DFT results

| formula | symmetry | case | method | remark | result |
|---|---|---|---|---|---|
| HfTiSn₃S₅Se₅ | P3m1 | -0.75% biaxial strain in the (0001) plane | PBE0 | doubtful: it includes the strain energy of another functional's geometry | total energy per atom referenced to zero strain 3.369 meV per atom |
| Mo₂RhPt | Pmm2 | +1.6% biaxial strain in the (100) plane, other dimensions held | MACE-MPA-0 (machine-learned potential) | - | total energy per atom referenced to zero strain 13.55 meV per atom; average in-plane normal stress (+ tensile, − compressive) 8.560 GPa |
| orthorhombic Ba₂LaCu₃O₇ | - | +1.6% biaxial strain in the (001) plane | DFT-PBEsol | - | total energy per atom referenced to zero strain 5.312 meV per atom; average in-plane normal stress (+ tensile, − compressive) 4.115 GPa |
| ilmenite-type MnSnO3 | R-3 | +1.5% uniaxial strain along [1-100] | PET-OMat-S (machine-learned potential) | - | total energy per atom referenced to zero strain 1.463 meV per atom; stress along the uniaxial loading direction (positive for tension) 2.531 GPa |
| MgZn2O3 | Cmc21 | -1% biaxial strain in the (010) plane | DFT-PBE | - | total energy per atom referenced to zero strain 1.502 meV per atom; average in-plane normal stress (+ tensile, − compressive) -1.786 GPa |
| Fe₂InP | P2₁ | -2.4% biaxial strain in the (100) plane, other dimensions held | DFT-PBEsol | doubtful | total energy per atom referenced to zero strain 14.72 meV per atom |
| BaMnPbBi | Imm2 | +2.4% uniaxial strain along [001] | PET-OMat-S (machine-learned potential) | doubtful: it relaxed to a cell whose proportions differ from the given one's by over 8% | total energy per atom referenced to zero strain 0.789 meV per atom; stress along the uniaxial loading direction (positive for tension) 0.344 GPa |
| ordered Hf₀.₈Zr₀.₂S₂ | - | nanosheet, +2% uniaxial strain in its plane, at right angles to a shortest lattice vector | DFT (LDA) | - | total energy per atom referenced to zero strain 3.489 meV per atom; σ2D (uniaxial, tensile positive) 1.596 N/m |
| ordered ZnS₀.₆₂₅Se₀.₃₇₅ | P3m1 | -1% uniaxial strain along [1-100] | Stillinger-Weber (force field) | - | total energy per atom referenced to zero strain 0.540 meV per atom; stress along the uniaxial loading direction (positive for tension) -0.819 GPa |
| TlTaO₄ | Cmc2₁ | +0.8% biaxial strain in the (001) plane | DFT-PBE | - | total energy per atom referenced to zero strain 1.286 meV per atom; average in-plane normal stress (+ tensile, − compressive) 1.982 GPa |
| ordered SnS₀.₅Se₁.₅ | P3m1 | -2.25% biaxial strain in the (0001) plane | PET-OMat-S+D3(BJ) (machine-learned potential) | - | total energy per atom referenced to zero strain 9.839 meV per atom; average in-plane normal stress (+ tensile, − compressive) -2.939 GPa |
| brannerite-type MnV₂O₆ | C2/m | -1% biaxial strain in the (010) plane | PET-OMat-S (machine-learned potential) | - | total energy per atom referenced to zero strain 0.792 meV per atom; average in-plane normal stress (+ tensile, − compressive) -1.115 GPa |
| ordered Sr₀.₂₅Ca₀.₇₅Si₂ | C222 | -2.4% uniaxial strain along [010] | DFT-PBEsol | doubtful | total energy per atom referenced to zero strain 5.366 meV per atom |
| C₂Si | P3m1 | -2.4% biaxial strain in the (0001) plane | Tersoff (force field) | - | total energy per atom referenced to zero strain 324.3 meV per atom; average in-plane normal stress (+ tensile, − compressive) -179.1 GPa |
| SnSi₂O₆ | C2 | -0.5% uniaxial strain along [100] | rigid-ion Morse (force field) | doubtful: it relaxed to a cell whose proportions differ from the given one's by over 8% | total energy per atom referenced to zero strain 0.059 meV per atom; stress along the uniaxial loading direction (positive for tension) -0.210 GPa |
| NaBa₃N | P6₃/mmc | -3% biaxial strain in the (10-10) plane | PET-OMat-S (machine-learned potential) | - | total energy per atom referenced to zero strain 7.092 meV per atom; average in-plane normal stress (+ tensile, − compressive) -0.943 GPa |
| MgZn₅O₆ | C222 | -3% uniaxial strain along [001] | SevenNet-0 (machine-learned potential) | - | total energy per atom referenced to zero strain 1.668 meV per atom; stress along the uniaxial loading direction (positive for tension) -1.352 GPa |
| TaMo₃S₇Te | Cm | -1% biaxial strain in the (100) plane | r2SCAN+D3(BJ) | - | total energy per atom referenced to zero strain 3.302 meV per atom; average in-plane normal stress (+ tensile, − compressive) -2.606 GPa |
| YCI | - | nanosheet, +2.25% uniaxial strain along a shortest lattice vector, other dimensions held | PET-OMat-S (machine-learned potential) | - | total energy per atom referenced to zero strain 3.405 meV per atom; σ2D (uniaxial, tensile positive) 1.998 N/m |
| rutile TiO₂ | P4₂/mnm | +1% uniaxial strain along [001] | DFT (LDA) | - | total energy per atom referenced to zero strain 1.229 meV per atom; stress along the uniaxial loading direction (positive for tension) 3.994 GPa |
| SiC | R-3m | -1.6% uniaxial strain along [11-20] | AM05 | - | total energy per atom referenced to zero strain 3.950 meV per atom; stress along the uniaxial loading direction (positive for tension) -7.250 GPa |
| ordered LiTa₀.₅Nb₀.₅O₃ | R-3 | -1.2% biaxial strain in the (0001) plane | MACE-MPA-0 (machine-learned potential) | - | total energy per atom referenced to zero strain 2.540 meV per atom; average in-plane normal stress (+ tensile, − compressive) -3.113 GPa |
| CoNi3Si8 | C2/m | +1.2% shear strain between [010] and [100] | MACE-MPA-0 (machine-learned potential) | - | total energy per atom referenced to zero strain 0.285 meV per atom; shear stress 0.572 GPa |
| ordered Ge₀.₂₅Si₀.₇₅O₂ | Cmmm | -1.5% biaxial strain in the (001) plane | DFT-PBEsol | doubtful | total energy per atom referenced to zero strain 6.535 meV per atom |
| ordered Ge₀.₆₂₅Si₀.₃₇₅ | P3m1 | -1.6% uniaxial strain along [11-20] | DFT-PBEsol | - | total energy per atom referenced to zero strain 2.574 meV per atom; stress along the uniaxial loading direction (positive for tension) -2.302 GPa |
| Cs₂PdI₆ | I4/mmm | -0.5% biaxial strain in the (001) plane | WC | - | total energy per atom referenced to zero strain 0.252 meV per atom; average in-plane normal stress (+ tensile, − compressive) -0.176 GPa |
| B₈N₇P | Pm | +1.6% uniaxial strain along [010] | PET-MAD-S 1.6 (machine-learned potential) | - | total energy per atom referenced to zero strain 3.510 meV per atom; stress along the uniaxial loading direction (positive for tension) 10.40 GPa |
| ordered AlAs₀.₈₇₅Sb₀.₁₂₅ | Pm | +2% biaxial strain in the (001) plane, other dimensions held | DFT-PBEsol | - | total energy per atom referenced to zero strain 8.882 meV per atom; average in-plane normal stress (+ tensile, − compressive) 2.941 GPa |
| wurtzite AlN | P63mc | +2% uniaxial strain along [11-20], other dimensions held | DFT (LDA) | - | total energy per atom referenced to zero strain 4.830 meV per atom; stress along the uniaxial loading direction (positive for tension) 7.408 GPa |
| smithsonite (ZnCO3) | R-3c | +3% biaxial strain in the (10-10) plane | PET-OMat-S (machine-learned potential) | - | total energy per atom referenced to zero strain 9.503 meV per atom; average in-plane normal stress (+ tensile, − compressive) 4.556 GPa |
| CaCO₃ | Pnma | -1% biaxial strain in the (010) plane | DFT-PBE | - | total energy per atom referenced to zero strain 1.032 meV per atom; average in-plane normal stress (+ tensile, − compressive) -0.983 GPa |
| Ba₂LaTaO₆ | R-3 | -1.5% uniaxial strain along [0001] | PET-OMAD-S (machine-learned potential) | - | total energy per atom referenced to zero strain 1.394 meV per atom; stress along the uniaxial loading direction (positive for tension) -1.951 GPa |